With PBEsol, we obtain for VTi3Si4 (Pmmm) (+1% biaxial strain in the (001) plane, other dimensions held) a theoretical band gap of 0.00 eV.
With PBE, we obtain for ordered Ba0.5Sr0.5TiO3 (P4/mmm, #123) (uniaxial strain ε = -1% along [110]) a CBM effective mass of 0.59 m_e.